Calculations on the etch step (*Ge)2(*GeBr)GeBr + F(g) → (*Ge)2GeBrF + *GeBr• (F• breaking the Ge-Ge dimer bond) on Ge(100) 2×1 with both atoms of every dimer bearing one Br (1.28 nm² supercell) with HSE06-D3(BJ)//r2SCAN+rVV10 (remark: this method missed its lab check on barriers; a barrierless path may exist; any barrier to the etchant's arrival is left out; its electronic state is in doubt; semilocal DFT tends to lower or remove radicals' barriers; the saddle covers only a later part of the step) yield a transition-state energy relative to the initial state of the path of 0.11 eV and a TS energy relative to separated reactants of -2.30 eV.

Calculations on the reaction O-WF5* + tBuOH → O-WF4(OtBu)* + HF (co-reactant's ligand exchange; following O-H* + WF6 → O-WF5* + HF; the grafted W is bonded to one O of the surface) on α-cristobalite SiO2(101) with 4.9 single silanols per nm² (1.63 nm² cell) with RPBE//r2SCAN+rVV10 (remark: r2SCAN+rVV10 missed its lab check on barriers; a higher saddle may lie on the way) yield an E_act (adsorbed reactants → TS) of 1.56 eV, an ETS relative to the separated reactants of 1.33 eV and an E(TS) − E(adsorbed products) of 0.98 eV.